r²SCAN run on MnFe3Al2(110) surface (Cmmm), terminated by Al over Fe and Al finished: WF = 4.04 eV
HSE06 run on ordered AgGa0.5Al0.5Te2 (I-4), Ga-site vanadium finished: acceptor ionization energy (0/-1) = 1.02 eV, E_c − ε(0/-1) = 0.62 eV
r²SCAN run on YMgTl(11-21) surface (P-62m), terminated by MgTl over Y finished: WF = 3.77 eV
r2SCAN+rVV10 with HSE06 band edges run on BaCaMgAsP (Cmc21), O(As) center, growth conditions most conducive to defect formation (remark: further charges may be stable) finished: ΔH_f (E_F = E_VBM + E_g/2) = 1.83 eV
HSE06 run on Ba3Er2O5Cl2(001) surface (I4/mmm), terminated by Cl over Ba, from the bulk band edges (remark: 4f levels left out) finished: ionization energy = 6.47 eV
r²SCAN run on MgPd4Au3(101) surface (I4/mmm), terminated by half a plane of Au over Pd, Au, Pd and Mg finished: WF = 5.00 eV
r2SCAN+rVV10 run on BaAu2SbAs(010) surface (P21/m), terminated by BaAu2SbAs over BaAu2SbAs finished: WF = 4.01 eV
r2SCAN+rVV10 run on Sn2GeI6 (P-31m) finished: exfoliation energy (E_exf) = 12.2 meV Å⁻², E_exf per atom = 68 meV/atom, single-layer ionization energy (IE) = 5.94 eV
HSE06 run on Cd3BeTe4(102) surface (I-42m), terminated by Te over Cd3BeTe2, from the bulk band edges finished: ionization energy = 5.72 eV
RPA+ on HSE06's orbitals run on bixbyite indium oxide, Mo interstitial migration, 6+ charge state (remark: r2SCAN's barrier changed by -0.56 eV from the smaller supercell to the larger, so it may not be converged in the cell's size; In r2SCAN another form that isn't compact lies up to 0.7 eV below the one that the barrier counts from; The lowest form's or the saddle's largest moves, in the smaller cell and then in HSE06, add up to over 0.8 Å, so HSE06's value is less sure; r2SCAN's value in the smaller cell, where this and the later corrections are taken, differs from the larger cell's by 0.56 eV; this method missed its lab check) finished: activation energy for 3D migration = 2.30 eV
HSE06 run on magnesium bromide (P-3m1) finished: calculated band gap of the monolayer = 6.11 eV
r²SCAN run on β-copper pyrophosphate(001) surface, terminated by half a plane of Cu over 2 O finished: magnetic moment within the atomic spheres of the uppermost Cu atoms = 0.62 Bohr magnetons
r2SCAN with HSE06 band edges run on Ag6SiO4(SeO4) (I41/amd), Cr(Ag) center, at (0.2, 0, 0), Wyckoff 16f, μ_i from equilibrium with the crystal's decomposition phases (remark: further charges may be stable) finished: E_f(q = +3, E_F = E_VBM) = 4.57 eV, E_f(q = +1, E_F = E_VBM) = 3.62 eV
r²SCAN run on diniobium carbide(0001) surface (P-3m1), terminated by Nb over C finished: isotropic surface stress f (tensile positive) = 2.1 N/m
DD-RSH-CAM run on LaCuS2 (P21/c), interstitial Cu finished: ε(+1/0) − E_v = 2.44 eV, donor ionization energy (+1/0) = 0.02 eV
r2SCAN+rVV10 with HSE06 band edges run on Cu2HgSiTe3S (Cm), V(Cu) center, growth conditions most conducive to defect formation finished: ΔH_f (E_F = E_VBM + E_g/2) = 0.11 eV
r2SCAN+rVV10 with HSE06 band edges run on Ba2TiS4 (P21/m), Ti(i) center finished: E_ZPL (electron capture, initial charge +3) = 2.04 eV, Franck-Condon shift d_FC for capture of an electron by a center of charge +3 = 0.43 eV, average phonon energy for electron capture in charge state +3 = 29 meV, classical barrier height E_b for radiationless electron capture at defect charge +3 = 1.51 eV, emission peak energy for radiative electron capture in charge state +3 = 1.61 eV, emission linewidth at 300 K for electron capture by the +3 charge state = 0.37 eV
r2SCAN+rVV10 run on PtPb3Bi(210) surface (P42/mnm), terminated by Pb over Pb and 2 Pb finished: displacement of surface lead atoms away from the middle of the slab = 0.34 angstrom
r2SCAN+rVV10 with HSE06 band edges run on cristobalite-like GeSe2 (I-42d), Ge on Se's site, in the growth that favours it most (remark: further charges may be stable) finished: E_f(q = +2, E_F = E_VBM) = 0.29 eV, E_f(q = +1, E_F = E_VBM) = 1.14 eV, E_f(q = 0, E_F = E_VBM) = 1.27 eV, E_f(q = -1, E_F = E_VBM) = 2.87 eV, E_f(q = -2, E_F = E_VBM) = 4.41 eV
r²SCAN run on Sc2Cu2Zn3(001) surface (C2/m), terminated by Zn over Sc finished: E_surf = 1.51 J m⁻²
r²SCAN run on PrCuCd (P-62m), (11-21) surface, ending in half a plane of CuCd over 2 Cu finished: WF = 3.48 eV
r²SCAN run on strontium hexaboride(110) surface (Pm-3m), terminated by half a plane of SrB2 over 2 B finished: WF = 3.40 eV [measured: SrB6 (Pm-3m): work function = 2.7 eV (effective Richardson value, thermionic emission)]
r2SCAN with HSE06 band edges run on Zn2VN3 (Cmc21), N(i) center, in equilibrium with the host's decomposition products finished: ΔH_f (E_F = E_VBM + E_g/2) = 2.85 eV
r2SCAN+U run on FeB4O7(100) surface (P21/m), terminated by BO over 3 O finished: magnetic moment within the atomic spheres of the uppermost Fe atoms = 3.45 Bohr magnetons